Simulation summary

Q: What does DFT-r2SCAN give for Na2Ba2UO2S4 (P-1)?
A: The formation energy is -2.33 eV/atom.

Task: estimate the DFT-HSE06 result for Al$_6$Cd$_4$O$_{12}$Se (I$\bar{4}$3m).
Answer: calculated band gap 4.08 eV

Q: What does DFT-HSE06 give for AlAuGeSe$_4$ (I$\bar{4}$)?
A: The calculated band gap is 1.86 eV.

Task: estimate the DFT-r2SCAN result for Hf2BeSiTe (P-6m2).
Answer: phonon-limited resistivity at 300 K along the best direction in r2SCAN 19.11 μΩ cm, ratio of the highest to the lowest resistivity by direction in r2SCAN 1.1, phonon-limited resistivity at 77 K by Ziman's formula in r2SCAN 2.93 μΩ cm, rise of the phonon-limited resistivity with temperature at 300 K 0.39 % per K, Drude lifetime of the electrons at 300 K in r2SCAN 31.4 fs and plasma energy in r2SCAN 2.81 eV

Task: estimate the DFT-HSE06 result for ZnCdSr$_2$O$_4$ (P2$_1$/m).
Answer: formation energy -2.02 eV/atom

Q: What does DFT-r2SCAN give for NbSe$_2$ (niobium(IV) selenide) (Fd$\bar{3}$m)?
A: The share of sunlight that a flat surface absorbs is 59 %, the transmittance of daylight through a film 200 nm thick is 1 %, the reflectance at 633 nm is 32 %, the plasmonic quality −ε1/ε2 at 633 nm is 0.00 and the contrast of the reflectance between polarisations at 633 nm is 0 points.

Task: estimate the r2SCAN, Reuss's bound at 300 K result for Zn$_{15}$Tm$_2$Li$_2$ (R$\bar{3}$m).
Answer: Reuss bulk modulus at 300 K by r2SCAN 79.8 GPa

Task: estimate the r2SCAN+rVV10 result for Sb$_2$BrClF$_4$ (Pm).
Answer: formation energy -1.94 eV/atom

Task: estimate the phonons alone in r2SCAN, at 300 K result for GaZnPt$_6$ (Fm$\bar{3}$m).
Answer: mean free path of electrons at 300 K in r2SCAN 3.4 nm

Task: estimate the DFT-r2SCAN result for triclinic SnHgP2Se6 (P-1, no. 2).
Answer: electronic permittivity by r2SCAN 7.75

Task: estimate the DFT-HSE06 result for PbSr$_3$Se$_3$S (Pm$\bar{3}$m).
Answer: calculated least direct gap 1.75 eV, calculated band gap with spin-orbit coupling 0.59 eV, density 5.20 g/cm³ and energy above competing phases 5 meV/atom

In the lab, HI (phase not stated) shows a density of 3.58 g/cm³ (corrected to 0 K).
Q: What does r2SCAN+D4 give for HI (hydrogen iodide) (Cmc2$_1$)?
A: The density is 3.64 g/cm³.